Computed values

DFT (PBEsol) predicts that B$_\text{C}$ in CInMgZr [#187] (on 1 of 8 sublattice sites) has a D(E) averaged from about 0.4 eV below to about 0.4 eV above E$_{F}$ of 0.331 states/eV per atom. RPBE predicts that CNNbV [#160] has a D(E) averaged from about 0.4 eV below to about 0.4 eV above E$_{F}$ of 0.469 states/eV per atom. r2SCAN meta-GGA predicts that V$_\text{W}^{×}$ (site 1 of 4) in STeW [#156] (periodic cell with 36 atoms) has a D(E) averaged from about 0.4 eV below to about 0.4 eV above E$_{F}$ of 0.217 states/eV per atom. DFT (PBE) predicts that Ba$_{2}$Bi$_{2}$Hg [#72] has a D(E) averaged from about 0.4 eV below to about 0.4 eV above E$_{F}$ of 0.240 states/eV per atom. DFT-LDA predicts that Se$_\text{P}$ (site 2 of 2) in TiP-type hafnium monophosphide (on 1 of 16 sublattice sites) has a D(E) averaged from about 0.4 eV below to about 0.4 eV above E$_{F}$ of 0.312 states/eV per atom. r2SCAN meta-GGA predicts that CN$_{5}$NbTa$_{4}$W [#6] has a D(E) averaged from about 0.4 eV below to about 0.4 eV above E$_{F}$ of 0.130 states/eV per atom. PBE+D3(BJ) predicts that a neutral S interstitial in Sn2S2SeTe [P3m1] (24-atom cell) has a D(E) averaged from about 0.4 eV below to about 0.4 eV above E$_{F}$ of 0.303 states/eV per atom. DFT (PBE) gives Pb$_\text{i}^{×}$ in Ca$_{6}$PbSr [#123] (periodic cell with 32 atoms) a D(E) averaged from about 0.4 eV below to about 0.4 eV above E$_{F}$ of 0.818 states/eV per atom. DFT (PBE) predicts that V$_\text{Ca}^{×}$ in CaMn$_{2}$Te$_{3}$ [#164] (periodic cell with 24 atoms) (remark: not the ground state) has a D(E) averaged from about 0.4 eV below to about 0.4 eV above E$_{F}$ of 0.346 states/eV per atom, a spin polarization near the Fermi level of 55.92 %, a total magnetic moment per cell of 37.79 Bohr magnetons and a largest atomic spin magnetic moment of 4.718 Bohr magnetons. r2SCAN meta-GGA gives H$_\text{i}^{×}$ in Al$_{6}$TiW [#12] (periodic cell with 24 atoms) a D(E) averaged from about 0.4 eV below to about 0.4 eV above E$_{F}$ of 0.264 states/eV per atom. r2SCAN meta-GGA gives a neutral Ge-on-Rh antisite in RhGe [Pnma] (32-atom cell) a D(E) averaged from about 0.4 eV below to about 0.4 eV above E$_{F}$ of 0.312 states/eV per atom. DFT (PBEsol) predicts that Cu$_\text{Ni}$ in GeNiPdSi [#25] (12.5% Cu substitution) has a D(E) averaged from about 0.4 eV below to about 0.4 eV above E$_{F}$ of 0.316 states/eV per atom.